Simulation summary

the reactant complex of the gas-phase oxidative addition RhCl(CO) + CH4 → RhH(CH3)Cl(CO), triplet / ωB97X-D3(BJ) (remark: a structure keeps a stray imaginary mode) / interatomic distance R(C-H) for the bond cleaved during the reaction 1.10 Å / C–H Mayer BO (bond cleaved in the reaction) 0.95 / separation of the rhodium and carbon atoms between which the reaction forms a bond 2.92 Å / rhodium-carbon bond order from Mayer analysis for the bond that the reaction forms 0.12 / separation of the rhodium and hydrogen atoms between which the reaction forms a bond 2.52 Å / rhodium-hydrogen bond order from Mayer analysis for the bond that the reaction forms 0.05
amorphous indium gallium zinc oxide with an atomic ratio of In:Ga:Zn = 3:2:1, O atom (bonded to 2 In and 1 Ga; 3.34 Å from the defect) at interstitial H (charge -1; as a hydroxyl; nearest metals Zn at 2.3 Å, Ga at 2.5 Å, In at 2.7 Å, In at 2.7 Å and In at 2.7 Å) / LAK on r2SCAN geometries (remark: such values missed their lab check; a learned potential made the glass; it may ionize in a larger cell; metals trap two of the electrons, and in HSE06 such forms are almost never as stable as charge +1; includes a lasting rearrangement of the glass) / electric quadrupole coupling constant C_Q of the O-17 nucleus 4.99 MHz
the gas-phase reaction Li(C5Me5) → Li + C5Me5 / CCSD(T)//PBE0-D3(BJ) (remark: not checked against measurements) / bond dissociation enthalpy (BDE) at 298 K 311.2 kJ mol⁻¹
gas-phase reaction e + TiF → Ti⁺ + F + 2e / B2GP-PLYP-D3(BJ)//ωB97X-D3(BJ) (remark: not checked against measurements) / thermodynamic threshold energy at 0 K 12.52 eV
an extra Cu atom in amorphous GeSe, Fermi level at mid-gap / DD-PBE0 on r2SCAN geometries (remark: not checked against measurements; a learned potential made the glass; no lower charge was tried) / thermodynamically stable charge state 1 e
dissociative ionization of gas-phase WCl2 by electron impact to give WCl⁺ + Cl + 2e⁻ / CCSD(T)//ωB97X-D3(BJ) (remark: not checked against measurements; a ground state's spin is unsure) / thermodynamic threshold energy at 0 K 12.39 eV
cleavage of chlorine from surface-bound SiCl3OH, with SiCl2OH and Cl both staying adsorbed, on Mo3Si(110) terminated by silicon / RPBE//rev-vdW-DF2 (remark: not checked against measurements) / ΔE of reaction with adsorbates at infinite separation -0.66 eV
gas-phase reaction Al(nacnac)3 → Al(nacnac)2 + nacnac, nacnac: N,N'-dimethyl-2,4-pentanediiminato / a collision-limit estimate on ωB97M(2)//PBE0-D3(BJ) (remark: not checked against measurements; the program warned about an electronic state) / log10(k∞,max/s⁻¹) at 200 °C -16.4 / log10(k∞,max/s⁻¹) at 300 °C -9.5 / log10(k∞,max/s⁻¹) at 400 °C -4.6
β-Si3N4(0001) slab carrying 6.0 OH and 6.0 NH per square nanometer, recoil ejection of N from the surface, N knocked outward at 0° to the surface normal, starting 1.18 Å below the highest atom, 3 N-Si bonds to the substrate, 1.50 nm² supercell at 0 K / r2SCAN (remark: not checked against measurements) / E_removal (neutral N to infinite separation, unrelaxed) 11.67 eV
interstitial H near the interface of nitrided SiO2 on 4H-SiC(11-20), 5.3 Å into the 4H-SiC from interface 2, bonded to 1 C + 1 Si at charge +1, bonded to 4 Si at charge -1 / TASK (remark: one site in one model; its depth differs with its charge; the same calculation in HSE06 missed its lab check) / trap energy ET − EV for the +1/-1 transition, with EV of 4H-SiC 1.49 eV
amorphous SiO2 on rutile SnO2(101), Sn atom (bonded to 6 O at 2.05 to 2.08 Å; 6.4 Å into the rutile SnO2 from the interface) in a stack / HSE06 (remark: one small model of the interface) / ground-state IAO charge of Sn 1.77 e
hydroxylated monoclinic ZrO2(-111) surface (4.5 bridging OH/nm²), C atom (in C7H11HfN; bonded to 3 H and N; one of 2 alike) of the adsorbed product of the step O-H* + O-Hf(C5H5)(NMe2)2* → (O)2Hf(C5H5)(NMe2)* + HNMe2 (earlier: HfCp(NMe2)3 binds at O-H and loses NMe2 as HNMe2), adsorption density 0.75 nm⁻² / r2SCAN+rVV10 (remark: the product may have lower forms) / minimum bond distance r_min(C–H) 1.09 Å / d_max(C–H) 1.10 Å / internuclear distance of the carbon-nitrogen bond 1.47 Å / height h above the top non-H atom of the adsorbate-free slab 2.2 Å
clean Si(001)-(2×1) surface, band of the antisymmetric deformation of CH3 bonded to Si (2 modes per cell) at the reacting site after the step SiH3CH3(g) → SiH2CH3* + H* (at neighbouring atoms of two dimers in one row (bare Ge and bare Ge)), 2.4 nm² supercell / r2SCAN+rVV10 (remark: the product may have lower forms) / lowest harmonic frequency in the band 1431 cm^-1 / harmonic frequency ω of the band's highest-frequency mode 1437 cm^-1
gas-phase dissociative ionization e⁻ + Mo(EtCp)2H2 → Mo(EtCp)H2⁺ (rearranged) + EtCp + 2 e⁻ / ωB97M-V//ωB97X-D3(BJ) (remark: not checked against measurements) / thermodynamic threshold energy at 0 K 11.29 eV
non-crystalline SiO2 with 4.1 surface OH groups per square nanometer, reaction O-[C5H13O2Si]* + Hf(OtBu)4 → O-Hf(OtBu)3* + [C5H13O2Si]OtBu (Hf(OtBu)4 = tetrakis(tert-butoxo)hafnium) at a full inhibitor layer of trimethoxy(propyl)silane (bound by Si(nPr)(OMe)3 + H* → SiC5H13O2* + CH4O; 2.8 per nm²), less one molecule per cell,, supercell area 1.45 nm², p_gas = 10 Pa / transition-state theory on HSE06-D3(BJ)//r2SCAN+rVV10 (remark: not checked against measurements; an unconfirmed saddle; crowded by its periodic images; one patch of a glass that a learned potential made; the slab has a lower form; with estimated vibrations) / decadic logarithm of the rate coefficient in s⁻¹ for reaction out of the adsorbed state at 250 °C -17.9
amorphous Ga-Zn oxide (Ga:Zn = 2:1), Zn atom (neighbours O at 1.92, 1.97, 2.01 and 2.45 Å; nearest metal Zn at 2.93 Å; 3.8 Å from the defect) at an O vacancy holding one H (charge 0; as H on metal; the missing O was bonded to 2 Ga and 1 Zn; nearest metals Zn at 1.8 Å, Ga at 1.8 Å, Ga at 2.4 Å, Ga at 3.0 Å and Ga at 3.3 Å) / r2SCAN (remark: not checked against measurements; a learned potential made the glass; the isotropic part lacks core polarization; this form is never the stable one in HSE06) / isotropic part of the ⁶⁷Zn hyperfine interaction -12.7 MHz / smallest-magnitude principal component of the zinc-67 hyperfine interaction -12.2 MHz / ⁶⁷Zn hyperfine tensor eigenvalue of second-largest magnitude -12.8 MHz / ⁶⁷Zn hyperfine principal value (largest in magnitude) -13.2 MHz